Computed values

Compound, Symmetry, Method, Result
Al₄O₅, Cmcm, HSE, theoretical smallest direct gap 1.906 eV
HfZrNb₂O₈, Pm, MACE-MPA-0 (machine-learned potential), cell volume per atom 11.4 A^3/atom